Computed values

1. 4H-SiC, substitutional Tc impurity at the Si site (TcSi), 4H polytype, charge 0, spin 1/2, on the quasi-cubic site of Si, about C1 symmetry, nucleus: Tc with 4 C at 1.97 to 2.04 Å, part of the defect and with the most spin: DD-PBE0 on HSE06 geometries net spin on the atom (in its Voronoi cell) 0.800 electrons
2. cubic Y2O3, Y monovacancy next to a substitutional Fe impurity at the Y site (VY–FeY), in the most stable geometry along its diffusion pathway: HSE (remark: a rival form or path lies close; not checked against measurements) relaxation volume (charge -3, Fermi level at the valence band top) 5.5 Å³, relaxation volume (charge -3, Fermi level at the conduction band bottom) -8.5 Å³
3. a-Al2O3 with F coverage of 7.2 nm⁻², Si atom (in Cl2HSi; bonded to H and 2 Cl, and to O of the surface) of reacted SiHCl3 (split into Cl2HSi (on O) and Cl (on Al)), coverage 0.90 × 10¹⁴ cm⁻²: HSE06 ΔSCF on r²SCAN+rVV10 geometries (remark: not checked against measurements; one small patch, and a learned potential made the glass; the surface is metastable, as it has a lower form; other products may be lower) core-level Si 2p3/2 binding-energy shift (relative to Si bonded to H and 3 Cl in gaseous SiHCl3) -0.44 eV
4. the gas-phase protolysis TiH(CH3)Cl2 + H2 → TiH2(CH3)Cl + HCl: collision-limit rate theory on PBE0-D3(BJ)//ωB97X-D3(BJ) (remark: the same calculation in ωB97M-V missed its lab check on rates; no saddle was found, and the real rate may be far lower) log10 of an upper bound on the rate constant in cm³ molecule⁻¹ s⁻¹ (100 °C, high-pressure limit) -35.2, log10 of an upper bound on the rate constant in cm³ molecule⁻¹ s⁻¹ (200 °C, high-pressure limit) -29.4, log10 of an upper bound on the rate constant in cm³ molecule⁻¹ s⁻¹ (300 °C, high-pressure limit) -25.6, log10 of an upper bound on the rate constant in cm³ molecule⁻¹ s⁻¹ (400 °C, high-pressure limit) -23.0
5. CdSe (F-43m), mode I cleavage on (110), cleavage across an interplanar gap of 2.17 Å, exposing Cd and Se atoms on each side: r²SCAN density of broken bonds 7.5 per nm², longitudinal elastic stiffness along the plane's normal 77 GPa
6. H transfer to the surface, SiH3OC(CF3)(CHC(CF3)(O))* → SiH2OC(CF3)(CHC(CF3)(O))* + H*, on Rh(100): rev-vdW-DF2 (remark: this method missed its lab check; it probably has a faster way to split; the saddle is mainly another motion than the bond's breaking) activation barrier from the adsorbed reactant 0.13 eV, energy of the transition state relative to the gas-phase reactant -2.57 eV
7. amorphous gallium-zinc oxide (1:2 Ga:Zn), Zn atom (bonded to 4 O; 2.44 Å from the defect) at interstitial H (charge -1; as a hydroxyl; nearest metals Zn at 2.4 Å, Ga at 2.6 Å, Zn at 2.6 Å, Ga at 2.6 Å and Zn at 3.0 Å): r²SCAN (remark: not checked against measurements; a learned potential made the glass; metals trap two of the electrons, and in HSE06 such forms are almost never as stable as charge +1; without the cell's charged background, about 0.2 eV higher per unit of positive charge; with the core hole its sign may differ) initial-state Zn 1s binding-energy shift (relative to its element's mean in the defect-free film) -0.41 eV, initial-state Zn 1s binding-energy shift (relative to the same atom without the defect) -0.65 eV
8. alpha-quartz SiO2 (P3221), Ge on Si's site next to a vacancy of O, net spin 1 μB at charge +1 and 0 μB at charge 0, in a metastable form at charge +1: DD-r²SCAN (remark: one charge is never the lowest (negative U)) mass-weighted displacement ΔQ between the charge states (+1/0) 13.38 amu^½ Å, largest displacement of an atom between the charge states (+1/0) 1.71 Å
9. GeH4 + H2O2 → GeH3OOH + H2 (gas-phase protonolysis): ωB97M-V//ωB97X-D3(BJ) reaction enthalpy at 298 K -12.0 kJ/mol, Gibbs energy of reaction at 100 °C and 1 bar -7.6 kJ/mol, Gibbs energy of reaction at 200 °C and 1 bar -7.0 kJ/mol, Gibbs energy of reaction at 300 °C and 1 bar -6.7 kJ/mol, Gibbs energy of reaction at 400 °C and 1 bar -6.8 kJ/mol
10. bare Ge(100), with buckled dimers (p(2×2)), C atom (bonded to 2 H and 2 C; one of 2 alike) of intact adsorbed BuSH, coverage 0.78 per nm²: r²SCAN on r²SCAN+rVV10 geometries Bader charge of C (ground state) 0.02 e, Bader charge of C (with the core hole, counting its charge) -1.08 e, adsorbate's gain of Bader electrons with the core hole (which overstates the charge transfer) 0.16, range of the initial-state C 1s shifts over the like atoms (highest less lowest) 0.33 eV
11. [Hf(C7H4O3)(OH)4]²⁻(aq), octahedral, singlet, ligand bound by 1 carboxyl O and 1 phenolic O; ligand, in any protonation state: salicylate: ωB97M-V/SMD//B3LYP-D4 with 12 explicit outer waters total intrinsic atomic orbital charge on the outer waters -0.63 e
12. Ta3N5 (Cmcm), substitutional Bi impurity at the Ta site (BiTa), Wyckoff position 4c, coordinated by 6 N at an average distance of 2.08 Å: r²SCAN distance from the Bi atom to its nearest neighbour, N (charge +4) 2.14 Å, displacement of the Bi atom from the lattice site (charge +4) 0.82 Å, distance from the Bi atom to its nearest neighbour, N (charge 0) 2.10 Å, displacement of the Bi atom from the lattice site (charge 0) 0.08 Å
13. F-terminated m-ZrO2(-111) (18.0 F nm⁻²), reaction Zr(HCOO)* + 3 F* → Zr vacancy + ZrF3(HCOO)(g) at a top Zr atom (originally bonded to 6 F; already out on the surface, 6.4 Å from its lattice site), 1.33 nm² cell of a rebuilt version of the surface: RPBE//r²SCAN+rVV10 (remark: not checked against measurements; includes a rearrangement of the surface; the surface has many rebuilt forms, and lower ones may exist; the surface is metastable, as it has a lower form) desorption energy of the etch product 0.01 eV
14. AlSb (F-43m) at a substitutional O doping level of 5.4×10²⁰ cm⁻³ (Sb-site dopant fraction x = 3.12%), periodic array of neutral dopants, undoped r2SCAN+rVV10 lattice, site symmetry 3m, no SOC: HSE06 on r²SCAN geometries (remark: not checked against measurements) dopant scattering potential for electrons (rms matrix element times cell volume, between states 1.02 Å⁻¹ apart and 0.02 eV from the band edge) 86 eV Å³
15. amorphous indium-zinc oxide (2:1 In:Zn), In atom (bonded to 5 O; 3.64 Å from the defect) at an O vacancy holding two H (charge +2; as one H on metal and a hydroxyl; the missing O was bonded to 2 In and 2 Zn; nearest metals Zn at 2.2 Å, In at 2.2 Å, Zn at 2.3 Å, In at 2.6 Å and In at 2.9 Å): r²SCAN (remark: not checked against measurements; a learned potential made the glass; includes a lasting rearrangement of the glass; without the cell's charged background, about 0.2 eV higher per unit of positive charge; with the core hole its sign may differ) initial-state In 1s binding-energy shift (relative to its element's mean in the defect-free film) 0.20 eV, initial-state In 1s binding-energy shift (relative to the same atom without the defect) 0.15 eV
16. (2×2)-O_fcc/Ir(111) at θ_O = 0.25, N atom (bonded to H and 2 C, and to Ir of the surface; donating an H bond to O) of intact adsorbed HNEt2, coverage 0.98 × 10¹⁴ cm⁻²: RPBE ΔSCF on r²SCAN+rVV10 geometries (remark: its lab check passed, but had no case like this) core-level N 1s binding energy (from the Fermi level, calibrated to one measured line) 399.40 eV
17. gas-phase ion-pair formation e⁻ + PtCl2(PMe3) → PtCl(PMe3)⁺ + Cl⁻ + e⁻: B2GP-PLYP-D3(BJ)//ωB97X-D3(BJ) (remark: not checked against measurements) thermochemical threshold energy at 0 K 7.45 eV
18. the gas-phase protolysis WH2Cp2 + CH3CH(CH3)OH → WH(CH3CH(CH3)O)Cp2 + H2: PBE0-D3(BJ)//ωB97X-D3(BJ) (remark: the same calculation in ωB97M-V missed its lab check on transition metals' reaction enthalpies) reaction enthalpy at 298 K 22.6 kJ/mol
19. Rh(C2H5)Cl2 + Zn(C2H5)2 → Rh(C2H5)2Cl + Zn(C2H5)Cl (gas-phase ligand exchange): ωB97X-D3(BJ) Zn-C distance (reacting bond in the second reactant) 1.96 Å, Zn-C Mayer bond order (reacting bond in the second reactant) 0.97, Hirshfeld charge on the Zn in the second reactant 0.48 e
20. amorphous oxide with a metal composition of In:Ga:Zn = 1:2:1, O atom (bonded to 1 In, 1 Ga and 1 Zn; 2.90 Å from the defect) at an O vacancy holding one H (charge -1; as H on metal; the missing O was bonded to 1 In and 2 Ga; nearest metals Ga at 1.9 Å, In at 2.0 Å, Ga at 2.5 Å, Zn at 2.7 Å and In at 3.1 Å): r²SCAN (remark: not checked against measurements; a learned potential made the glass; metals trap two of the electrons, and in HSE06 such forms are almost never as stable as charge +1; includes a lasting rearrangement of the glass; without the cell's charged background, about 0.2 eV higher per unit of positive charge; with the core hole its sign may differ) initial-state O 1s binding-energy shift (relative to its element's mean in the defect-free film) -0.48 eV, initial-state O 1s binding-energy shift (relative to the same atom without the defect) -0.09 eV
21. zircon (ZrSiO4), substitutional Li impurity at the Zr site (LiZr): DD-RSH-CAM transition level above valence band (-1/-3) 2.74 eV, transition level below conduction band (-1/-3) 5.26 eV
22. HfO2 (Pca21), C on O's site next to F on O's site, charge +1, at a 3-fold site of O, C1 symmetry: PBEsol at r²SCAN's lattice (remark: the structure may be metastable in r2SCAN) bond length C-O (at the defect, 96-site cell, one k-point) 1.579 Å, mean distance from F to 2 Hf neighbours (for the defect's F, 96-site cell, one k-point) 2.177 Å
23. zinc-blende GaAs (F-43m), Ga monovacancy next to a substitutional Se impurity at the As site (VGa–SeAs), charge state -1, total spin 1/2, point group approx. Cs: r²SCAN on HSE06 geometries (remark: probably depends on the cell's size) net spin on all the As atoms 0.85 electrons, net spin on all the Ga atoms 0.15 electrons, net spin on all the Se atoms 0.01 electrons
24. a (001) superlattice of perovskite BaTiO3 and BaZrO3, 3 and 1 cation planes in turn, stress-free, space group Pmc21, pseudocubic axes a ≤ b, single domain at 0 K and fixed strain: DFT-LDA (remark: the same calculation in r2SCAN+rVV10 missed its lab check; the cell is polar, so this may be a frozen ferroelectric's response) permittivity between fields of ±1 MV/cm (normal to the layers) 90.3, polarization induced by 1 MV/cm (normal to the layers) 7.90 μC/cm², energy density stored at 1 MV/cm (normal to the layers) 3.82 J/cm³